[PET-MAD-S 1.6 (machine-learned potential)] In₂Ag₂MgSr (P3̄m1): Voigt–Reuss–Hill shear modulus = 18.56 GPa, Hill-averaged Young's modulus = 49.20 GPa, stiffness matrix element C11 = 96.97 GPa, stiffness matrix element C12 = 50.73 GPa, stiffness matrix element C13 = 23.26 GPa, stiffness matrix element C33 = 58.88 GPa
[PET-OMat-S+D3(BJ) (machine-learned potential)] GaIn₃As₂Sb₂ (Cm): Voigt–Reuss–Hill shear modulus = 23.60 GPa, Hill-averaged Young's modulus = 60.99 GPa, ν_VRH = 0.292, empirically predicted hardness HV = 3.564 GPa, vL (polycrystal) = 3.802 km/s, transverse acoustic velocity vT in polycrystalline form = 2.061 km/s
[PET-OMAD-S (machine-learned potential)] CuSiSbS (R3m): Voigt–Reuss–Hill shear modulus = 30.03 GPa, Hill-averaged Young's modulus = 78.25 GPa, stiffness matrix element C11 = 119.6 GPa, stiffness matrix element C12 = 45.54 GPa, stiffness matrix element C13 = 32.36 GPa, stiffness matrix element C33 = 135.6 GPa
[PET-OMat-S (machine-learned potential)] IrLiK₂Br₆ (P3̄m1): Voigt–Reuss–Hill shear modulus = 8.68 GPa, Hill-averaged Young's modulus = 20.77 GPa, stiffness matrix element C11 = 20.30 GPa, stiffness matrix element C12 = 7.17 GPa, stiffness matrix element C13 = 5.05 GPa, stiffness matrix element C33 = 27.82 GPa
[PET-OMat-S (machine-learned potential)] Cu₂AgI₄ (I4̄): Voigt–Reuss–Hill shear modulus = 6.49 GPa, Hill-averaged Young's modulus = 17.19 GPa, stiffness matrix element C11 = 21.07 GPa, stiffness matrix element C12 = 13.59 GPa, stiffness matrix element C13 = 14.07 GPa, stiffness matrix element C33 = 22.29 GPa
[SevenNet-0 (machine-learned potential)] NdFeSi3 (I4mm): Voigt–Reuss–Hill shear modulus = 38.15 GPa, Hill-averaged Young's modulus = 102.6 GPa, stiffness matrix element C11 = 159.7 GPa, stiffness matrix element C12 = 79.13 GPa, stiffness matrix element C13 = 87.29 GPa, stiffness matrix element C33 = 165.2 GPa
[GGA-PBEsol] Tb₂LaK₃S₆ (C2/m): Voigt–Reuss–Hill shear modulus = 26.51 GPa, Hill-averaged Young's modulus = 66.05 GPa, highest zone-center phonon frequency of the computed cell = 257.1 cm⁻¹, largest on-site spin moment = 5.862 μB, E_mix (ref. KTbS₂ and KLaS₂, both R3̄m) = 5.237 meV per atom, ν_VRH = 0.246
[PET-OMAD-S (machine-learned potential)] SrMg2InAl (I4mm): Voigt–Reuss–Hill shear modulus = 14.66 GPa, Hill-averaged Young's modulus = 38.91 GPa, stiffness matrix element C11 = 41.99 GPa, stiffness matrix element C12 = 37.67 GPa, stiffness matrix element C13 = 28.20 GPa, stiffness matrix element C33 = 68.82 GPa
[PET-OMAD-S (machine-learned potential)] In₂YKI₂Cl₄ (P1): Voigt–Reuss–Hill shear modulus = 3.65 GPa, Hill-averaged Young's modulus = 9.58 GPa, highest zone-center phonon frequency of the computed cell = 248.1 cm⁻¹, ν_VRH = 0.313, vL (polycrystal) = 1.949 km/s, transverse acoustic velocity vT in polycrystalline form = 1.017 km/s
[SevenNet-0 (machine-learned potential)] γ′-Ni₃Ti: Voigt–Reuss–Hill shear modulus = 59.23 GPa, Hill-averaged Young's modulus = 161.9 GPa, stiffness matrix element C11 = 263.6 GPa, stiffness matrix element C12 = 171.4 GPa, stiffness matrix element C44 = 70.04 GPa, ν_VRH = 0.366
[GGA-PBEsol] Al₃GaAsSb₃ (Amm2): Voigt–Reuss–Hill shear modulus = 29.66 GPa, Hill-averaged Young's modulus = 75.55 GPa, ν_VRH = 0.274, empirically predicted hardness HV = 4.479 GPa, vL (polycrystal) = 4.619 km/s, transverse acoustic velocity vT in polycrystalline form = 2.579 km/s
[PET-MAD-S 1.6 (machine-learned potential)] ZrHfCa₂SbP₃ (Pm): Voigt–Reuss–Hill shear modulus = 51.55 GPa, Hill-averaged Young's modulus = 126.1 GPa, highest zone-center phonon frequency of the computed cell = 312.2 cm⁻¹, E_mix (ref. Ca₂HfZrSb₄ and Ca₂HfZrP₄, both P2/m) = 39.91 meV per atom, ν_VRH = 0.223, vL (polycrystal) = 5.296 km/s